Calculated properties

According to PBEsol ΔSCF on r²SCAN+rVV10 geometries, a surface O atom (bonded to Si, and to V of the adsorbate; 0.3 Å below the adsorbate-free surface's top heavy atom) beside the adsorbed product of the step O-H* + VO(OiPr)3 → O-V(OH)(OiPr)3* on hydroxylated α-cristobalite SiO2(101) (single silanols, 4.9 OH/nm²) (coverage 0.61 per nm²) (remark: its lab check passed, but had no case like this; the product may have lower forms) has a core-level O 1s binding energy (from the vacuum level of the adsorbate-free surface, calibrated to one measured line) of 536.68 eV and a core-level O 1s binding-energy shift (relative to the substrate's own line) of -1.27 eV.
At the HSE06 ΔSCF on r²SCAN+rVV10 geometries level, a surface O atom (bonded to 2 H and Al; accepting an H bond from O, donating an H bond to O; 0.2 Å above the adsorbate-free surface's top heavy atom) beside reacted HBr (split into Br (on Al) and H (on O)) on Al2O3(1-102) (α phase, hydroxylated, terminal OH: 4.1 nm⁻², bridging OH: 4.1 nm⁻²) (coverage 0.82 per nm²) (remark: its lab check passed, but had no case like this; other products may be lower) shows a core-level O 1s binding energy (from the vacuum level of the adsorbate-free surface, calibrated to one measured line) of 538.91 eV and a core-level O 1s binding-energy shift (relative to the substrate's own line) of 3.15 eV.
At the HSE06 ΔSCF on r²SCAN+rVV10 geometries level, a surface O atom (bonded to 2 Hf, and to Hf of the adsorbate; accepting an H bond from O; 0.2 Å below the adsorbate-free surface's top heavy atom) beside intact adsorbed HfCp(NMe2)3 on hydroxylated (001) surface of monoclinic HfO2 with 7.6 bridging OH groups per nm² (coverage 0.95 per nm²) (remark: its lab check passed, but had no case like this; partly dissociated, with a bond stretched by over 18%; at best metastable, as a reacted form is lower) shows a core-level O 1s binding energy (from the vacuum level of the adsorbate-free surface, calibrated to one measured line) of 535.23 eV and a core-level O 1s binding-energy shift (relative to the substrate's own line) of -0.08 eV.